Simulation summary

cubic I4RbTl3 (space group Pm-3m, no. 221)
functional: r2SCAN+rVV10
formation energy: -0.9 eV/atom

rhombohedral Li4MgS3 (space group R-3m, no. 166)
functional: DFT (r2SCAN)
formation energy: -1.5 eV/atom

Bi6WO12 (space group R-3)
functional: DFT (r2SCAN)
formation energy: -1.5 eV/atom

cubic AuCaSbSr (space group F-43m, no. 216)
functional: DFT (r2SCAN)
formation energy: -1.0 eV/atom

cubic BeRu (space group Pm-3m, no. 221)
functional: DFT (PBE)
formation energy: -0.2 eV/atom

chalcopyrite As2CdGe
functional: DFT (r2SCAN)
formation energy: -0.2 eV/atom
observed: formation enthalpy -64.8 kJ/mol

cubic CuSn2 (space group Pa-3, no. 205)
functional: DFT (r2SCAN)
formation energy: 0.2 eV/atom

hexagonal Ga5IrTh3 (space group P-62m, no. 189)
functional: DFT (r2SCAN)
formation energy: -0.7 eV/atom

cubic Bi4Dy4Rh5 (space group P-43m, no. 215)
functional: DFT (r2SCAN)
formation energy: -0.8 eV/atom

rhombohedral Ga7Ni6 (space group R-3, no. 148)
functional: DFT (r2SCAN)
formation energy: -0.4 eV/atom

FeIr (space group Pm-3m)
functional: DFT (r2SCAN)
formation energy: -0.2 eV/atom

hexagonal BaNaP (space group P-62m, no. 189)
functional: DFT (r2SCAN)
formation energy: -1.0 eV/atom